We ran r2SCAN on SrY₂CrN₄ [Cmcm, #63] and found that its resistivity times mean free path along worst axis is 855 ×10⁻¹⁶ Ω m².
We ran r2SCAN+rVV10 on C₁₁H₁₇NO₃S [P1̄, #2] and found that its energy above hull is 161 meV/atom, its cohesive energy is 4.53 eV/atom and its density is 1.42 g/cm³.
We ran r2SCAN on Ca2ZnSi2 [C2/m] and found that its states at the Fermi level per eV per atom of its element (Ca 3d) is 0.34, its states at the Fermi level per eV per atom of its element (Zn 3d) is 0.006 and its states at the Fermi level per eV per atom of its element (Si 3p) is 0.15.
We ran r2SCAN+rVV10 on KPbMgCl₆ [P3̄1c, #163] and found that its net magnetic moment is 0.00 μB/atom.
When BaSrPd [Imma, #74] is calculated with r2SCAN, the colour CIELAB (L*) is 75, the colour CIELAB (a*) is 0.00, the colour CIELAB (b*) is 14 and the colour CIELAB (C*) is 14.
We ran r2SCAN on Ba₄Pt₃Zn [Pmm2, #25] and found that its volume is 31.1 Å³/atom.
We ran r2SCAN on Au4In3Sb [Pmm2] and found that its reflectance (450 nm) is 77 %, its reflectance (550 nm) is 80 %, its reflectance (633 nm) is 80 % and its reflectance (650 nm) is 80 %.
When C10H12N4O5S2Zn [C2/c] is calculated with r2SCAN+rVV10, the quadrupole coupling size (S) is 30.0 MHz and the highest NQR line (S) is 16.6 MHz.
We ran r2SCAN on RbK(O2)3 [C2/m] and found that its nearest neighbours (O–O) is 1.27 Å, its nearest neighbours (K–O) is 2.74 Å and its nearest neighbours (Rb–O) is 2.82 Å.
We ran r2SCAN on FeNi15Zn4 [P4/mmm] and found that its electrons per atom (filled shells, Fe 3d) is 6.6, its band centre from the Fermi level (filled shells, Fe 3d) is -3.54 eV, its electrons per atom (filled shells, Ni 3d) is 8.9, its band centre from the Fermi level (filled shells, Ni 3d) is -1.97 eV, its electrons per atom (filled shells, Zn 3d) is 10 and its band centre from the Fermi level (filled shells, Zn 3d) is -7.27 eV.
When Zr₆RhIn [R3̄, #148] is calculated with r2SCAN, the states at the Fermi level per eV per atom of its element (Zr 4d) is 1.12, the states at the Fermi level per eV per atom of its element (Rh 4d) is 0.38, the states at the Fermi level per eV per atom of its element (In 5s) is 0.036 and the states at the Fermi level per eV per atom of its element (In 5p) is 0.32.
When beta-technetium(III) chloride is calculated with r2SCAN+rVV10, the largest spin moment within a sphere is 0.71 μB.
We ran r2SCAN+U on Fe3Cm(BO3)4 [R32] and found that its energy above hull is 12 meV/atom, its density is 5.31 g/cm³, its net moment is 0.00 μB per formula unit and its formation energy with spin-orbit coupling is -2.460 eV/atom.
We ran r2SCAN+rVV10 on Rb4AuCl3 [Cmmm] and found that its volume is 36.3 Å³/atom.
We ran r2SCAN on Y₂PtGa₁₀ [I4/mmm, #139] and found that its interband ε2 (0.5 eV) is 86, its interband ε2 (0.75 eV) is 57, its interband ε2 (1 eV) is 37, its interband ε2 (1.25 eV) is 30, its interband ε2 (1.5 eV) is 33 and its interband ε2 (2 eV) is 32.
We ran r2SCAN+rVV10 shifted to the HSE06 gap on C₆H₁₂O₁₂·2H₂O [P1̄, #2] and found that its onset of direct absorption at 1 per μm is 8.01 eV, its theoretical onset above band gap is 1.16 eV, its onset of direct absorption at 10 per μm is 8.98 eV, its direct absorption at 589 nm is 0.00 per μm and its efficiency of an ideal solar cell 0.5 μm thick by direct absorption is 0.0 %.
We ran r2SCAN on NaSi₂N₃ [Cmc2₁, #36] and found that its shear modulus is 125 GPa, its Young's modulus is 311 GPa, its Poisson ratio is 0.24, its density is 3.18 g/cm³, its hydrostatic bulk modulus is 199 GPa and its universal anisotropy index is 0.29.
We ran r2SCAN on YNbRh2Sb2 [Pmn21] and found that its distance to the next valence band is 0.10 eV.
When SrNiPtGa₂ [P4/nmm, #129] is calculated with r2SCAN, the resistivity times mean free path along worst axis is 30.8 ×10⁻¹⁶ Ω m².
We ran HSE06 on LaTi₃O₇ [P2₁/m, #11] and found that its theoretical least direct gap is 1.37 eV.
When LaI₂F [P6₃/mmc, #194] is calculated with HSE06, the theoretical least direct gap is 3.70 eV, the theoretical band gap with spin-orbit coupling is 3.33 eV and the theoretical least direct gap with spin-orbit coupling is 3.33 eV.
When NiAuZn [I4mm, #107] is calculated with r2SCAN, the states at Fermi level with spin-orbit coupling is 0.39 per eV per atom.
When La₄ZrP₅ [I4, #79] is calculated with r2SCAN+rVV10, the permittivity at 633 nm (ε1) is 9.1 and the permittivity at 633 nm (ε2) is 9.9.
When Rb₄Au₂BiSb [Amm2, #38] is calculated with r2SCAN+rVV10, the elastic constant (C11) is 23.6 GPa, the elastic constant (C12) is 5.2 GPa, the elastic constant (C13) is 18.5 GPa, the elastic constant (C22) is 36.0 GPa, the elastic constant (C23) is 11.8 GPa and the elastic constant (C33) is 36.4 GPa.
We ran r2SCAN on HfMoSi [Pnma, #62] and found that its unscreened plasma energy of free electrons is 3.08 eV, its least unscreened plasma energy over polarisations is 2.81 eV, its lowest plasmon is 20.93 eV, its sunlight absorbed by an opaque piece is 45 %, its daylight through a 10 nm film is 19 % and its width of hyperbolic range is 0.00 eV.
When PbTaSe₂ [P6̄m2, #187] is calculated with r2SCAN, the states at the Fermi level per eV per atom of its element (Pb 6s) is 0.043, the states at the Fermi level per eV per atom of its element (Pb 6p) is 0.40, the states at the Fermi level per eV per atom of its element (Ta 5d) is 0.76 and the states at the Fermi level per eV per atom of its element (Se 4p) is 0.11.
We ran r2SCAN+rVV10 on C₂H₁₃B₁₁KNO [C2/m, #12] and found that its mean Bader charge (K) is 0.89 e, its mean Bader charge (B) is 0.70 e, its mean Bader charge (C) is 0.09 e, its mean Bader charge (O) is -1.26 e, its mean Bader charge (N) is -1.32 e and its mean Bader charge (H) is -0.48 e.
When Sr₄Hf₃O₁₀ [I4/mmm, #139] is calculated with r2SCAN, the shear modulus is 91.2 GPa, the Young's modulus is 228 GPa, the Poisson ratio is 0.25, the density is 7.05 g/cm³, the hydrostatic bulk modulus is 153 GPa and the universal anisotropy index is 0.29.
We ran r2SCAN on TaNbO5 [Pnma] and found that its nearest neighbours (Ta–O) is 1.83 Å and its nearest neighbours (Nb–O) is 1.91 Å.
We ran r2SCAN on ThRhGa [P6̄2m, #189] and found that its permittivity at 633 nm (ε1) is 0.27 and its permittivity at 633 nm (ε2) is 20.
When 8-MnP4 [C2/c] is calculated with r2SCAN, the distance to the next valence band is 0.00 eV.
We ran r2SCAN on Gd2O2(SeO4) [I-42m] and found that its nearest neighbours (Se–O) is 1.64 Å and its nearest neighbours (Gd–O) is 2.31 Å.